DFT results

According to PBEsol, TaCoIr (Pmmm) has a V/N of 13.8 Å³/atom.